Simulation summary

tetragonal Rh<sub>2</sub>CaGe<sub>2</sub> in P4/nmm, (100) facet, 4.2 Å thick by HSE06 (remark: doubtful: it includes the strain energy of another functional's geometry) -> surface energy 1.23 J/m²
monoclinic ZnCaAs in C2/m, (110) facet, 11.6 Å thick by PBEsol -> surface energy 1.06 J/m²
rhombohedral Ni<sub>2</sub>PtCo<sub>4</sub> in R3m, (11-20) facet, 6.4 Å thick by LDA (remark: doubtful: it includes the strain energy of another functional's geometry) -> surface energy 3.02 J/m²
Cd4S3Te in R3m, (11-20) surface, 4.2 Å film by SG4 (remark: doubtful: it includes the strain energy of another functional's geometry) -> surface energy 0.23 J/m²
CuPtBiS3 in P212121, (001) surface, 6.2 Å film by r2SCAN+D3(BJ)-ATM+SOC (remark: doubtful: it includes the strain energy of another functional's geometry) -> surface energy 0.47 J/m²
Rh6CoPt2 in C2/m, (100) surface, 10.8 Å film by PBEsol -> surface energy 2.93 J/m²
cubic Cr<sub>2</sub>WTa in Fm-3m, (110) facet, 8.6 Å thick by rev-vdW-DF2 (remark: doubtful: it includes the strain energy of another functional's geometry) -> surface energy 3.33 J/m²
IrIn2 in Fm-3m, (110) surface, 4.5 Å film by LDA (remark: doubtful: it includes the strain energy of another functional's geometry) -> surface energy 1.21 J/m²
monoclinic ZnCd<sub>3</sub>S<sub>3</sub>Se in Cm, (010) facet, 10.2 Å thick by optB88-vdW (remark: doubtful: it includes the strain energy of another functional's geometry) -> surface energy 0.45 J/m²
orthorhombic ScAsSe in Pnma, (001) facet, 9.0 Å thick by HSE06 -> surface energy 0.64 J/m²
orthorhombic cobalt monosilicide in Pnma, (100) facet, 5.3 Å thick by PBEsol -> surface energy 3.08 J/m²
tetragonal W<sub>2</sub>NbSi<sub>6</sub> in I4/mmm, (110) facet, 9.1 Å thick by TM (remark: doubtful: it includes the strain energy of another functional's geometry) -> surface energy 2.70 J/m²
tetragonal CuPd<sub>2</sub>Hf in I4/mmm, (100) facet, 3.9 Å thick by HISS+SOC (remark: doubtful: it includes the strain energy of another functional's geometry) -> surface energy 2.01 J/m²
tetragonal Zn<sub>3</sub>LaCa<sub>2</sub> in P4/mmm, (101) facet, 10.3 Å thick by HSE06 (remark: doubtful: it includes the strain energy of another functional's geometry) -> surface energy 0.91 J/m²
ScMoO2 in R-3m, (10-10) surface, 3.5 Å film by rMS-RPBEl (remark: doubtful: it includes the strain energy of another functional's geometry) -> surface energy 1.26 J/m²
orthorhombic Au<sub>3</sub>Sb<sub>2</sub> in Pbam, (010) facet, 12.6 Å thick by HSE06 (remark: doubtful: it includes the strain energy of another functional's geometry) -> surface energy 0.40 J/m²
K2BaCd2Te4 in C2/m, (010) surface, 4.6 Å film by HISS (remark: doubtful: it includes the strain energy of another functional's geometry) -> surface energy 0.26 J/m²
orthorhombic Ba<sub>4</sub>P<sub>2</sub>O in Cmce, (110) facet, 16.2 Å thick by vdW-DF-C09 (remark: doubtful: it includes the strain energy of another functional's geometry) -> surface energy 0.85 J/m²
tetragonal U₂RhC₂(001) surface in I4/mmm, 18.5 Å thick layer by PBEsol -> surface energy 2.27 J/m²
tetragonal Ni<sub>4</sub>Co<sub>2</sub>Zr in I4/mmm, (101) facet, 7.3 Å thick by AM05 (remark: doubtful: it includes the strain energy of another functional's geometry) -> surface energy 2.94 J/m²
V5Ge in Cmmm, (010) surface, 12.2 Å film by MACE-MPA-0 (machine-learned potential) -> surface energy 2.84 J/m²
monoclinic Ga<sub>6</sub>Ag<sub>5</sub>Mg in C2/m, (010) facet, 4.4 Å thick by r2SCAN+D3(BJ)-ATM -> surface energy 1.03 J/m²
tetragonal Th<sub>2</sub>Ge in I4/mcm, (101) facet, 4.6 Å thick by r²SCAN -> surface energy 1.30 J/m²
rhombohedral SmCsS<sub>2</sub> in R-3m, (11-20) facet, 6.2 Å thick by PBEsol -> surface energy 0.58 J/m²
tetragonal Al<sub>5</sub>Co<sub>4</sub>Nb in P4/mmm, (110) facet, 8.0 Å thick by MACE-MPA-0 (machine-learned potential) -> surface energy 2.00 J/m²
trigonal Zn<sub>3</sub>ZrY<sub>2</sub> in P-3m1, (10-10) facet, 4.2 Å thick by PET-OMAD-S (machine-learned potential) -> surface energy 1.23 J/m²
PbHfO3 in P21/m, (010) surface, 8.6 Å film by r²SCAN -> surface energy 0.87 J/m²
orthorhombic Ga<sub>2</sub>Ta<sub>3</sub>Zr in Fmm2, (110) facet, 4.5 Å thick by AM05 (remark: doubtful: it includes the strain energy of another functional's geometry) -> surface energy 2.24 J/m²
trigonal BiCs<sub>2</sub>F<sub>6</sub> in P-3m1, (10-10) facet, 22.4 Å thick by vdW-DF3-opt1 (remark: doubtful: it includes the strain energy of another functional's geometry) -> surface energy 0.25 J/m²
tetragonal ordered Zr<sub>0.5</sub>Ti<sub>0.5</sub>Pd in P4/mmm, (110) facet, 8.7 Å thick by HSEsol (remark: doubtful: it includes the strain energy of another functional's geometry) -> surface energy 1.76 J/m²
cubic Rh<sub>3</sub>Ti in Pm-3m, (111) facet, 13.2 Å thick by r²SCAN -> surface energy 2.32 J/m²
perovskite NbCaO<sub>3</sub>, (001) facet, 10.9 Å thick by mBEEF (remark: doubtful: it includes the strain energy of another functional's geometry) -> surface energy 1.17 J/m²